First-principles data

r2SCAN+U run on triclinic Co1 O5 Sc1 Zr1 (P-1) finished: density = 5.34 g/cm³, energy above competing phases = 24 meV/atom
r2SCAN+rVV10 run on BiMoS3 (P1) finished: density = 5.88 g/cm³, energy above competing phases = 42 meV/atom, cohesive energy = 4.26 eV/atom, states at Fermi level = 0.03 per eV per atom
r2SCAN+U run on CoZrRuO6 (Pna21) finished: density = 6.25 g/cm³, energy above competing phases = 45 meV/atom
r²SCAN run on triclinic Ba4 Bi4 Cu1 In1 (P-1) finished: density = 6.74 g/cm³, energy above competing phases = 36 meV/atom, cohesive energy = 3.24 eV/atom, states at Fermi level = 0.01 per eV per atom
r2SCAN+U run on triclinic O7 Si2 V2 (P-1) finished: density = 3.77 g/cm³, energy above competing phases = 44 meV/atom
r²SCAN run on orthorhombic O2 Ru1 (Pbcn) finished: density = 7.12 g/cm³, cohesive energy = 5.14 eV/atom, states at Fermi level = 0.207 per eV per atom; vs experiment: O2 Ru1 (P42/mnm): cohesive energy = 5.02 eV per atom (heats of formation); O2 Ru1 (tetragonal, P42/mnm): density = 6970 kg/m³ (298 K)
r2SCAN+rVV10 run on trigonal Bi3 Ga1 Se6 (P3m1) finished: density = 7.02 g/cm³, energy above competing phases = 49 meV/atom, cohesive energy = 3.14 eV/atom
r2SCAN+rVV10 run on tetragonal Ga2 Se4 Sr1 (I422) finished: density = 4.88 g/cm³, energy above competing phases = 20 meV/atom, cohesive energy = 3.90 eV/atom
r²SCAN run on trigonal N12 Nb8 V3 (P-31m) finished: density = 7.33 g/cm³, cohesive energy = 6.63 eV/atom, states at Fermi level = 0.268 per eV per atom
r2SCAN+U run on tetragonal Li1 O4 V1 Y1 (P-42_1m) finished: density = 4.52 g/cm³, energy above competing phases = 44 meV/atom
r2SCAN+U run on triclinic F5 Ir1 Ti1 (P-1) finished: density = 6.14 g/cm³, energy above competing phases = 81 meV/atom, states at Fermi level = 0.25 per eV per atom
r²SCAN run on monoclinic H1 Nb6 Si4 (Pm) finished: density = 6.94 g/cm³, cohesive energy = 6.06 eV/atom, states at Fermi level = 0.498 per eV per atom
r2SCAN+rVV10 run on monoclinic Br4 Ge1 Hg1 (P2_1/m), no spin finished: density = 5.29 g/cm³, cohesive energy = 2.38 eV/atom
r2SCAN+U run on tetragonal Ga1 Mo1 O4 (I4_1md) finished: density = 5.99 g/cm³, energy above competing phases = 20 meV/atom
r²SCAN run on SrTcO3 (I4/mcm) finished: density = 6.27 g/cm³, energy above competing phases = -60 meV/atom, cohesive energy = 5.74 eV/atom
r2SCAN+rVV10 run on LaVS4 (P-1) finished: density = 4.36 g/cm³, energy above competing phases = 72 meV/atom, cohesive energy = 5.13 eV/atom
r2SCAN+rVV10 run on trigonal Mo2 Se5 (P3) finished: density = 6.39 g/cm³, energy above competing phases = 28 meV/atom, cohesive energy = 4.26 eV/atom
r²SCAN run on PaMoO4 (I41md) finished: density = 7.88 g/cm³, energy above competing phases = 108 meV/atom, cohesive energy = 6.82 eV/atom
PBEsol run on rhombohedral Cr1 Ga1 (R-3m) finished: density = 7.54 g/cm³, energy above competing phases = 133 meV/atom, states at Fermi level = 0.77 per eV per atom
r2SCAN+U run on triclinic Ni3 O5 Zr1 (P-1) finished: density = 6.35 g/cm³, energy above competing phases = 44 meV/atom
r²SCAN run on Ca9Sn3O (P-3m1) finished: density = 3.36 g/cm³, energy above competing phases = 39 meV/atom, cohesive energy = 3.42 eV/atom
optB88-vdW run on monoclinic Nb2 S2 Se1 (P2_1/m) finished: density = 5.67 g/cm³, states at Fermi level = 0.52 per eV per atom
r²SCAN run on monoclinic N2 Ti1 Y2 (Cm) finished: density = 5.42 g/cm³, energy above competing phases = 52 meV/atom, cohesive energy = 6.06 eV/atom, states at Fermi level = 0.34 per eV per atom
r²SCAN run on monoclinic Si2 Sn1 Zr6 (P2_1/m) finished: density = 6.38 g/cm³, energy above competing phases = 74 meV/atom, cohesive energy = 5.87 eV/atom, states at Fermi level = 0.67 per eV per atom
r²SCAN run on monoclinic Hf2 Mg1 O5 (Cc), no spin finished: density = 7.85 g/cm³, cohesive energy = 7.11 eV/atom
r²SCAN run on triclinic Al1 N1 Zn1 (P1) finished: density = 4.85 g/cm³, energy above competing phases = 50 meV/atom
r²SCAN run on VSn (P6/mmm) finished: density = 6.88 g/cm³, cohesive energy = 4.09 eV/atom, states at Fermi level = 0.399 per eV per atom
r²SCAN run on orthorhombic Mg1 Mo1 N6 W2 (Cmcm) finished: density = 8.04 g/cm³, energy above competing phases = 439 meV/atom, cohesive energy = 5.47 eV/atom, states at Fermi level = 0.59 per eV per atom
r²SCAN run on Ruddlesden-Popper Sr2ZrO4 (I4/mmm) finished: density = 5.07 g/cm³, energy above competing phases = 34 meV/atom, cohesive energy = 6.33 eV/atom
r2SCAN+rVV10 run on rhombohedral Bi1 Sc1 Te3 (R-3m) finished: density = 6.45 g/cm³, energy above competing phases = 39 meV/atom, cohesive energy = 3.67 eV/atom
r2SCAN+rVV10 run on Cu2Mo2Te5 (R-3) finished: density = 6.63 g/cm³, energy above competing phases = 129 meV/atom, cohesive energy = 3.74 eV/atom, states at Fermi level = 0.52 per eV per atom
r²SCAN run on KGaH4 (Pnma) finished: density = 2.11 g/cm³, cohesive energy = 2.43 eV/atom